First-principles data

Task: estimate the RPBE//rev-vdW-DF2 result for N₂O* → N₂* + O* on Ru(0001) precovered with 1.3 hfac nm⁻² (1.59 nm² cell, hfac: hexafluoroacetylacetonate) (remark: the clean surface's cell may differ in width).
Answer: energy of the transition state less that on the clean surface, both relative to the gas 0.23 eV